Simulation summary

MgZr2N3 (space group Pnma) / DFT (PBEsol) / average volume per atom 11.4 Å3/atom
MgPtO3 (space group R3c) / DFT (r2SCAN) / unit cell dimension a 5.150 Å / unit cell dimension c 13.75 Å / crystal density 8.437 g/cc / mean NN distance 2.008 Å / minimum nearest-neighbour distance 2.002 Å
α-Cu3V2O8, Fe_{V}, on 1 of 4 sublattice sites / SCAN+rVV10 (remark: doubtful: it includes the strain energy of another functional's geometry) / ΔE_sub 5.85 eV
Zr3Pt2AuAl3 (space group P31m) / HISS / DOS within ~0.4 eV of EF 0.364 states/eV per atom